When the surface reaction CH3CH(CH2)OH_ads → CH3C(CH2)OH_ads + H_ads on single-crystal Ir(111) is calculated with rev-vdW-DF2, the r(C···H) of the scissile bond in the transition structure is 1.60 Å, the rigid-slab imaginary frequency at the first-order saddle point, given as a positive number is 491 cm^-1, the net Bader charge of the adsorbate at the transition state is 0.15 e and the ZPE correction to Ea,fwd is -0.18 eV.

We ran harmonic transition-state theory on rev-vdW-DF2 on AlFI_ads → AlF_ads + I_ads on aluminum-terminated Al3Ti(110) (remark: this method missed its lab check on barriers) and found that its log10 k_fwd (s⁻¹) at 200 °C is 10.6, its log10 k_fwd (s⁻¹) at 300 °C is 11.1, its log10 k_fwd (s⁻¹) at 400 °C is 11.4 and its log10(k_rev/s⁻¹) at 300 °C, per site at unit coverages is 12.7.

We ran ωB97X-D3(BJ) on gaseous BF(NH3) (name: amminefluoroboron) and found that its d(B–F) is 1.275 Å, its d(B–N) is 2.808 Å and its F–B–N valence angle is 91 degrees.

When the reaction Hf-O + HF → Hf-F + H-O of one molecule with one Hf-O bond in amorphous-phase HfAl2O5 (attack on Hf bonded to 8 O, cleaving one typical 2.12 Å bond to O that links 3 Hf, at 90° and 95° to that bond) is calculated with r²SCAN+rVV10 (remark: this method missed its lab check on reaction energies; a learned potential made the glass; other bonds change too; the search is unsure in glasses with a metal; the molecule falls apart with no barrier), the Gibbs free energy of reaction at 25 °C with each gas at 1 bar is 0.09 eV, the Gibbs free energy of reaction at 400 °C with each gas at 1 bar is 0.71 eV and the Gibbs free energy of reaction at 900 °C with each gas at 1 bar is 1.51 eV.

When an H atom (neighbours Zn at 1.65 Å (which has 3 O), In at 1.90 Å (4 O); nearest O at 2.77 and 2.78 Å) at an O vacancy holding one H (charge +1; as H on metal; the missing O was bonded to 1 In and 3 Zn; nearest metals Zn at 1.8 Å, In at 2.1 Å, Zn at 2.3 Å, Zn at 2.5 Å and Zn at 3.6 Å) in amorphous In-Ga-Zn oxide (In:Ga:Zn = 1:1:2) is calculated with DFT (r2SCAN) (remark: such values missed their lab check, which had only other elements; a learned potential made the glass), the ²H quadrupole coupling C_Q (eQV_zz/h) is 0.054 MHz and the quadrupolar asymmetry parameter ηQ is 0.50.

When SiMe3(OH) adsorbed on bare Si(100), with buckled dimers (p(2×2)) (coverage 0.85 per nm², reacted: split into SiC3H9 (on Si) and OH (on Si), 1 Si-O bond opened) is calculated with r²SCAN+rVV10 (remark: this method missed its lab check; other products may be lower), the reactive adsorption energy from the gas (negative if exothermic) is -2.27 eV.

When outward migration of hydrogen at Al(111) (2.0 H nm⁻², initial state: lowest-energy site 2.15–4.3 Å deep, final state: lowest-energy site ≤ 2.15 Å deep) is calculated with BEEF-vdW on rescaled rev-vdW-DF2 geometries, the overall energy barrier without zero-point correction is 0.33 eV.

When the gas-phase ion-pair formation e⁻ + InCpCl2 → InCl2⁻ + Cp⁺ + e⁻ is calculated with r²SCAN-D4//ωB97X-D3(BJ) (remark: not checked against measurements), the 0 K thermochemical threshold energy is 7.05 eV.

When Zr incorporated on the Al sublattice in α-Al2O3 (R-3c) (defect charge +1, conc. 1E20 cm-3, w/o free-carrier scattering, directional avg.) is calculated with r²SCAN + T-matrix and Boltzmann transport (remark: this method missed its lab check on dopants that give free carriers; the defect's scattering is probably a little low), the suppression of the phonon thermal conductivity at 300 K is 27 % and the thermal resistivity increment ΔW (300 K) is 9.5 m K/kW.

When a free-standing (010) film of 6 cation layers cut from polar orthorhombic (Pca21) Hf0.5Zr0.5O2 (polar axis c, Hf and Zr in alternate planes, with 1 × (O added as a peroxide) on each face per 27 Å² cell) is calculated with r²SCAN+rVV10 (remark: not checked against measurements), the surface stress along the 5.06 Å cell edge (tensile positive) is 3.58 N/m, the diagonal component of the surface stress tensor perpendicular to the 5.06 Å lattice vector (tension taken as positive) is 3.90 N/m and the magnitude of the shear component of the surface stress along the 5.06 Å axis is 0.05 N/m.

We ran DFT (r2SCAN) on Ti_W substitutional defect in amorphous W36Si14N50 (site average) (remark: a learned potential made the glass) and found that its Bader charge of Ti is 1.70 e, its Ti Bader volume is 9.3 Å³, its magnetic moment per Ti atom is 0.0 μB and its NN distance around Ti is 2.00 Å.

When perovskite-type SrTiO3 co-doped on the Ti sublattice with 1 Al and 1 Nb per 8 formula units (0 K clamped monodomain response, lowest-energy atomic arrangement found, zero-stress geometry in Pm, axes apc ≤ bpc ≤ cpc) is calculated with r²SCAN+rVV10 with PBEsol's Born charges and ε∞ (remark: this method missed its lab check; the cell is polar, so this may be a frozen ferroelectric's response; omits the quantum motion that keeps real SrTiO3 non-polar), the effective k value along c over ±1 MV/cm is 148, the induced polarization along c at 1 MV/cm is 13.03 μC cm⁻² and the volumetric capacitive energy density at 1 MV cm⁻¹ along c is 4.79 J/cm³.

We ran ωB97X-D3(BJ) on gaseous RhS⁻ (triplet, anion of: rhodium monosulfide) and found that its charge on the Rh atom from Hirshfeld population analysis (HPA) is -0.35 e, its charge on the S atom from Hirshfeld population analysis (HPA) is -0.65 e, its Hirshfeld spin density on Rh is 1.51 and its Hirshfeld spin density on S is 0.49.

When an In atom (bonded to 6 O; 3.00 Å from the defect) at interstitial H (charge -1; as H on metal; nearest metals Zn at 1.6 Å, In at 2.1 Å, Zn at 2.8 Å, In at 3.0 Å and Ga at 3.3 Å) in InGaZnO4 with an amorphous structure is calculated with HSE06 on r²SCAN geometries (remark: such values missed their lab check, which had only other elements; a learned potential made the glass; usually not the lowest form at this charge), the QCC C_Q for In-115 is -222 MHz.

When the reaction Ni(OCH3)* + Cl* + CH3OH(g) → Ni(OCH3)2* + HCl(g) at a top Ni atom (originally bonded to 5 Cl) on NiCl2 (10-14) surface (1.44 nm² slab cell) is calculated with ωB97M-V//r²SCAN+rVV10 (remark: not checked against measurements), the reaction energy of the ligand's uptake is 0.45 eV.

We ran DFT (r2SCAN) on an In atom (bonded to 6 O; 2.58 Å from the defect) at an O vacancy (charge +2; the missing O was bonded to 1 In, 1 Ga and 2 Zn; nearest metals Zn at 2.0 Å, Zn at 2.3 Å, In at 2.6 Å, Ga at 2.9 Å and Ga at 3.2 Å) in amorphous In-Ga-Zn-O (In:Ga:Zn = 5:1:3) (remark: such values missed their lab check, which had only other elements; a learned potential made the glass; includes a lasting rearrangement of the glass) and found that its QCC C_Q for In-115 is 206 MHz and its quadrupolar asymmetry parameter ηQ is 0.42.

When ferroelectric HfO2 (space group Pca2_1) doped with yttrium at 12.5% of the cation sites in clusters of neighboring atoms and compensated by vacancies at 3.12% of the oxygen sites (at zero stress, Hf28Y4O62 supercell without domain walls, tensor axes: 1 long axis, 3 along P (P = 0 in fluorite)) is calculated with hybrid DFT (HSE06) (remark: not checked against measurements), the e31 piezoelectric coefficient is 0.11 C/m2, the e32 piezoelectric coefficient is -0.96 C/m2, the e15 piezoelectric coefficient is 0.19 C/m2 and the e24 piezoelectric coefficient is 0.75 C/m2.

When Al(CH3)3Cl(a) + WCl4(a) → Al(CH3)2Cl(a) + W(CH3)Cl4(a) on a W(110) surface is calculated with harmonic transition-state theory on optB88-vdW//rev-vdW-DF2 (remark: the same calculation in rev-vdW-DF2 missed its lab check on barriers; the barrier may be far too high, as the path may not begin at the reactant's lowest pose; the path may not begin at the reactant's pose; only an estimate, as no saddle converged), the log10(k_rev/s⁻¹) at 300 °C, per site at unit coverages is 2.9.

We ran r²SCAN+rVV10 on wurtzite GaN co-doped with Mg (8.33% of cation sites) and Zr (8.33% of cation sites) (zero external stress, single Ga40Mg4Zr4N48 SQS cell, lowest-lying free (unconstrained) switching path found, 48-f.u. cell) (remark: not checked against measurements) and found that its switching barrier Eb is 102.6 meV per formula unit.

When gaseous FeI2(CO)3 (name: tricarbonyldiiodoiron) is calculated with B2GP-PLYP-D3(BJ)//ωB97X-D3(BJ) (remark: not checked against measurements; a ground state's spin is unsure; spin-contaminated), the vertical ionization potential is 8.44 eV.

We ran ωB97M-V/SMD//B3LYP-D4 on Si–O bond cleavage by aqueous F⁻ in the low-k organosilicate cluster model Si(OSiH3)2(CH3)-OSiH3 (associative attack at 1 molar etchant, with 3 more water molecules included explicitly) (remark: this method missed its lab check; the change with temperature is unreliable) and found that its Gibbs energy of activation at 80 °C taken as the largest increase from the reactants or any preceding minimum is 91.5 kJ/mol and its log10(k_Eyring/s⁻¹) per bond at 80 °C with 1 mol/L etchant is -0.7.

We ran harmonic transition-state theory on r²SCAN+rVV10//rev-vdW-DF2 on the surface reaction CHCOH_ads → CCOH_ads + H_ads on single-crystal Cu(111) (remark: the same calculation in rev-vdW-DF2 missed its lab check on barriers) and found that its log10 k_fwd (s⁻¹) at 200 °C is -4.3, its log10 k_fwd (s⁻¹) at 300 °C is -1.2, its log10 k_fwd (s⁻¹) at 400 °C is 1.0, its log10(k_rev/s⁻¹) at 300 °C, per site at unit coverages is 4.4 and its log10 of the probability of reaction per surface impingement from the gas at 300 °C is 0.0.

We ran B2GP-PLYP-D3(BJ)//ωB97X-D3(BJ) on the gas-phase dissociation GaMe2(NHtBu) → GaMe(NHtBu) + CH3 (remark: not checked against measurements) and found that its 0 K bond dissociation energy is 3.19 eV.

When an anatase TiO2 supercell of 8 formula units with 1 La and 1 V substituting for Ti (lowest-energy arrangement identified, unstressed, Cm, a ≤ b in the ideal anatase setting) is calculated with r²SCAN+rVV10 (remark: not checked against measurements; functionals give different space groups; the cell is polar, so this may be a frozen ferroelectric's response; includes local shifts around the defects), the P_ion (formal charges) is 9.4 μC cm⁻².